Relaxed structures from a DFT study of the aqueous cleavage of the Sn-O bond of Sn(OH)3-OSn(OH)3 (a cluster model of SnO2) by HF2⁻; 4 further explicit waters

They can include metastable forms and fragments. Learned potentials proposed many of the starting structures.

The reactants' complex (2 F, 15 H, 11 O and 2 Sn atoms, charge -1, singlet), relaxed in B3LYP-D4 in a continuum of water:
30
pbc="F F F"
O -1.408 2.247 -3.315
Sn -1.074 1.386 -1.508
O -1.607 3.105 -0.644
O -2.409 -0.117 -1.777
O -0.9 0.508 0.468
Sn -0.355 -1.422 1.091
O 1.152 -1.42 -0.484
O -1.742 -1.435 2.543
O 0.215 -3.286 1.567
F 0.586 1.903 2.026
F 3.182 -0.749 0.812
O 2.474 1.781 0.105
O 0.824 0.814 -1.858
O -1.723 -2.149 -0.433
O 1.171 -0.499 2.321
H -1.098 1.672 -4.032
H -1.652 3.031 0.323
H -2.699 -0.186 -2.701
H 2.057 -1.225 -0.047
H -2.233 -0.598 2.555
H 0.886 -3.619 0.951
H 2.065 -0.599 1.85
H 2.854 0.904 0.346
H 1.015 -0.643 -1.116
H -1.357 -2.86 -0.987
H 1.803 1.941 0.813
H -2.052 -1.402 -1.064
H 1.439 1.25 -1.205
H -0.405 1.153 1.065
H 0.993 0.511 2.335

The products' complex (2 F, 15 H, 11 O and 2 Sn atoms, charge -1, singlet), relaxed in B3LYP-D4 in a continuum of water:
30
pbc="F F F"
O -2.063 0.576 0.115
Sn -1.121 2.095 -0.831
O -1.587 1.188 -2.6
O -0.642 2.636 1.28
O 0.816 2.389 -1.143
Sn 1.675 -0.783 1.319
O 1.773 -0.021 -0.557
O 1.176 1.06 2.089
O -0.492 -1.205 1.18
F 3.645 -0.442 1.628
F 1.544 -1.528 3.204
O 0.04 -1.123 -2.476
O -2.219 3.741 -1.046
O -0.346 -3.236 -0.611
O 1.97 -2.694 0.617
H -2.562 0.047 -0.53
H -1.23 1.676 -3.36
H 0.088 1.992 1.64
H 1.194 -0.494 -1.199
H 1.215 1.048 3.058
H -1.073 -0.469 0.801
H -0.695 -4.133 -0.499
H -0.345 -1.842 -1.938
H -0.629 -0.403 -2.524
H -2.07 4.362 -0.314
H -0.648 -1.986 0.59
H 0.575 -3.237 -0.226
H -1.401 2.554 1.882
H 1.277 1.533 -0.905
H 2.136 -3.303 1.354

An intermediate (2 F, 15 H, 11 O and 2 Sn atoms, charge -1, singlet), relaxed in B3LYP-D4 in a continuum of water:
30
pbc="F F F"
O -3.372 -1.973 1.401
Sn -1.915 -0.782 0.64
O -2.23 -1.532 -1.213
O -2.705 0.904 1.374
O -0.456 0.365 -0.37
Sn 1.292 -0.144 -1.408
O 1.567 -1.867 -0.394
O 2.802 -0.529 -2.692
O -0.182 -1.128 -2.754
F 0.97 1.533 -2.467
F 1.787 3.322 0.299
O -0.735 2.915 0.339
O -0.363 -1.585 1.663
O 1.718 0.002 2.419
O 2.387 0.998 0.024
H -3.566 -1.738 2.323
H -2.796 -2.32 -1.218
H -2.139 1.675 1.176
H 0.967 -1.91 0.379
H 3.247 -1.353 -2.438
H 0.156 -1.943 -3.161
H 2.134 2.032 0.105
H -1.137 3.457 -0.357
H 0.242 3.159 0.343
H 1.392 0.717 2.986
H -1.016 -1.38 -2.231
H 0.923 -0.555 2.218
H -0.646 -2.303 2.252
H -0.534 1.343 -0.175
H 2.204 0.623 0.936

An intermediate (2 F, 15 H, 11 O and 2 Sn atoms, charge -1, singlet), relaxed in B3LYP-D4 in a continuum of water:
30
pbc="F F F"
O -2.75 -0.59 -1.772
Sn -1.842 0.48 -0.35
O -1.996 0.389 1.648
O -0.296 1.641 -1
O -0.344 -1.068 -0.192
Sn 1.399 -1.123 0.996
O 2.622 -0.93 -0.615
O 0.078 -1.15 2.542
O -0.3 -1.886 -2.796
F 1.478 -3.134 0.891
F 2.944 -1.014 2.29
O -0.242 2.248 2.682
O -3.303 1.881 -0.503
O 1.382 0.254 -2.739
O 1.406 1.074 0.953
H -2.119 -1.197 -2.202
H -1.339 -0.256 2.019
H 0.906 1.401 0.147
H 2.997 -1.791 -0.857
H 0.475 -0.799 3.354
H 0.345 -1.147 -2.954
H -0.57 2.56 -1.158
H -0.995 1.677 2.386
H -0.138 2.06 3.627
H 1.907 -0.166 -2.011
H 0.156 -2.701 -3.053
H 0.762 0.836 -2.243
H -3.295 2.474 0.265
H -0.23 -1.513 -1.069
H 0.901 1.492 1.714

An intermediate (2 F, 15 H, 11 O and 2 Sn atoms, charge -1, singlet), relaxed in B3LYP-D4 in a continuum of water:
30
pbc="F F F"
O -1.832 2.95 0.312
Sn -0.554 1.654 -0.585
O 0.435 -1.405 -3.142
O -1.92 0.603 -1.683
O -0.871 0.204 0.929
Sn 0.408 -1.112 2.048
O 1.145 0.672 2.787
O 1.819 -1.142 0.535
O -1.508 -2.112 -1.394
F 1.591 -2.216 3.261
F -1.028 -1.128 3.475
O 1.024 2.302 0.824
O 0.086 3.001 -1.953
O 1.071 0.428 -1.317
O -0.48 -2.696 1.116
H -2.238 2.545 1.094
H -0.234 -1.832 -2.543
H -1.829 0.788 -2.631
H 2.031 0.564 3.168
H 2.682 -0.849 0.867
H -1.724 -1.147 -1.414
H 1.899 2.39 0.41
H 1.161 -2.044 -3.217
H 1.142 1.683 1.643
H 1.426 -0.2 -0.579
H -1.139 -2.286 -0.493
H 0.831 -0.185 -2.073
H -0.44 3.815 -1.89
H -1.737 -0.214 0.797
H -1.217 -3.033 1.648

An intermediate (2 F, 15 H, 11 O and 2 Sn atoms, charge -1, singlet), relaxed in B3LYP-D4 in a continuum of water:
30
pbc="F F F"
O 1.617 0.236 -1.763
Sn 1.977 1.047 0.019
O 2.485 -0.186 1.484
O 3.749 1.932 -0.341
O -0.284 0.257 0.523
Sn -0.886 -1.982 0.327
O -2.523 -1.335 -0.697
O 0.803 -2.313 1.404
O 0.225 -2.017 -1.38
F -1.901 -1.694 2.088
F -1.44 -3.918 0.305
O -1.981 1.316 -1.085
O 1.168 2.825 0.412
O -0.994 0.666 3.01
O -0.242 1.608 -3.183
H 1.106 -0.617 -1.648
H 1.87 -0.968 1.497
H 4.433 1.278 -0.556
H -3.323 -1.425 -0.155
H 0.581 -2.564 2.314
H -0.349 -2.114 -2.156
H 0.054 2.523 -3.301
H -1.44 1.452 -1.903
H -2.357 0.405 -1.153
H -0.934 0.784 -0.075
H 0.229 2.763 0.646
H -0.25 0.579 3.627
H -0.49 0.534 1.474
H -1.404 -0.226 2.968
H 0.501 1.154 -2.702

An intermediate (2 F, 15 H, 11 O and 2 Sn atoms, charge -1, singlet), relaxed in B3LYP-D4 in a continuum of water:
30
pbc="F F F"
O 1.279 -0.411 -1.977
Sn 1.595 1.008 -0.333
O 2.259 -0.523 0.769
O 3.401 1.605 -1.022
O -0.663 0.107 0.241
Sn -1.208 -2.13 0.337
O -2.542 -1.75 -1.13
O 0.281 -2.198 1.721
O 0.162 -2.517 -1.152
F -2.54 -1.555 1.756
F -1.72 -4.067 0.575
O -2.016 1.565 -1.456
O 1.362 2.23 1.307
O 0.554 2.233 -1.596
O -0.779 1.284 2.563
H 0.75 -0.044 -2.705
H 1.54 -1.09 1.141
H 4.117 1.176 -0.527
H -3.352 -1.37 -0.755
H -0.051 -1.953 2.598
H 0.882 -3.079 -0.826
H 0.068 1.725 2.269
H -1.11 1.921 -1.674
H -2.288 1.046 -2.228
H -1.302 0.592 -0.378
H 1.183 3.146 1.039
H 0.671 3.161 -1.335
H -0.822 0.497 1.167
H -0.526 0.689 3.286
H 0.815 -1.294 -1.675

An intermediate (2 F, 15 H, 11 O and 2 Sn atoms, charge -1, singlet), relaxed in B3LYP-D4 in a continuum of water:
30
pbc="F F F"
O 2.785 -0.338 0.021
Sn 1.294 0.201 1.563
O 0.883 1.83 0.395
O -0.337 0.722 2.781
O -0.061 -0.903 0.311
Sn -0.526 -0.953 -1.769
O -0.636 1.229 -1.587
O -2.465 -1.112 -1.137
O -1.091 -0.886 -3.721
F -2.282 1.796 2.017
F -0.23 -2.958 -1.751
O -3.085 1.466 -0.531
O 1.69 -1.508 2.585
O 2.694 1.246 2.597
O 1.475 -0.607 -2.127
H 3.264 -1.157 0.233
H -0.004 1.533 -0.843
H -0.588 0.011 3.391
H 1.686 2.332 0.187
H -3.02 -1.494 -1.835
H -0.323 -0.716 -4.289
H 2.319 -0.49 -0.893
H -2.834 1.585 0.414
H -3.057 0.488 -0.678
H 3.124 0.681 3.257
H -1.355 1.273 2.363
H -1.549 1.481 -1.26
H 1.208 -2.254 2.195
H -0.828 -1.211 0.823
H 1.847 -1.286 -2.713

The products' complex (2 F, 15 H, 11 O and 2 Sn atoms, charge -1, singlet), relaxed in B3LYP-D4 in a continuum of water:
30
pbc="F F F"
O -1.868 -0.15 0.071
Sn -1.211 1.65 -0.673
O -1.918 1.087 -2.521
O -0.453 -1.122 -3.01
O -0.196 1.899 1.279
Sn 1.43 -1.691 1.871
O 2.209 -0.283 0.592
O 2.418 -3.185 0.919
O -0.25 -2.054 0.484
F 2.886 -1.405 3.248
F 0.506 -2.996 3.117
O 0.647 0.611 -1.228
O -0.322 3.395 -1.221
O -2.865 2.586 0.054
O 0.294 -0.178 2.655
H -2.43 -0.029 0.851
H -1.762 1.787 -3.174
H -1.094 -0.361 -3.002
H 3.023 -0.599 0.171
H 1.254 0.245 -0.487
H -0.895 -1.259 0.32
H -2.77 3.549 -0.014
H 0.031 -2.372 -0.39
H 0.453 -0.13 -1.858
H 0.49 3.217 -1.719
H 0.633 2.404 1.231
H 2.335 -4.015 1.414
H -0.077 -1.132 -3.903
H 0 1.042 1.823
H -0.5 -0.512 3.101

The reactants' complex (2 F, 15 H, 11 O and 2 Sn atoms, charge -1, singlet), relaxed in B3LYP-D4 in a continuum of water:
30
pbc="F F F"
O -0.084 2.254 -3.243
Sn -0.353 1.383 -1.44
O -1.879 2.631 -0.985
O -1.714 -0.183 -2.132
O -0.533 0.484 0.47
Sn -0.409 -1.51 1.188
O 1.248 -1.877 -0.168
O -1.789 -1.103 2.607
O -0.123 -3.345 1.98
F 3.189 -1.668 1.363
F 1.07 1.877 1.954
O 1.125 2.675 -0.406
O 1.192 0.104 -1.806
O -1.692 -1.982 -0.354
O 1.2 -0.679 2.465
H -0.743 2.951 -3.39
H -2.244 2.411 -0.114
H -2.626 0.128 -2.26
H 2.127 -1.832 0.363
H -2.141 -0.207 2.49
H 0.502 -3.861 1.448
H 2.096 -1.046 2.116
H 0.909 3.622 -0.456
H 1.281 -1.141 -0.869
H -1.527 -2.873 -0.703
H 1.191 2.437 0.592
H -1.752 -0.968 -1.447
H 1.297 -0.073 -2.754
H -0.069 1.075 1.125
H 1.251 0.316 2.369
